HgPtPu in Cmcm, #63 by r2SCAN -> volume 23.1 Å³/atom
Am₃Fe₄O₁₂Sr in Pm, #6 by r2SCAN+U -> volume 11.8 Å³/atom
Ag₂CuZn₆ in C2/c, #15 by r2SCAN -> volume 14.9 Å³/atom
CeNa₂ScSe₄ in P2/m, #10 by r2SCAN+rVV10 -> volume 25.1 Å³/atom
TlAg(SeO3)2 in C2/c by r2SCAN -> volume 15.3 Å³/atom
AgGaSn₂ in P4/mmm, #123 by r2SCAN -> volume 22.3 Å³/atom
ordered Cs₁.₅K₀.₅ZnCl₄ in P3̄m1, #164 by r2SCAN+rVV10 -> volume 32.5 Å³/atom
F₆KNa₂Np in R3, #146 by r2SCAN -> volume 16.1 Å³/atom
BaPd₄Si₂ in P4₂/mnm, #136 by r2SCAN -> volume 17.8 Å³/atom
CoO₄P in Pc, #7 by r2SCAN+U -> volume 14.4 Å³/atom
ordered Sn₀.₅Ge₀.₅Se in P2₁/m, #11 by r2SCAN+rVV10 -> volume 25.5 Å³/atom
Heusler AlCrFe₂ by r2SCAN -> volume 12.1 Å³/atom